Computed values

the reaction RuO(dmbd)* → RuO* + dmbd* on Ru(10-15) (dmbd: 2,3-dimethylbutadiene) was studied in rev-vdW-DF2 (remark: this method puts whole depositions too far uphill), where its reaction energy with each species adsorbed separately equals -0.59 eV.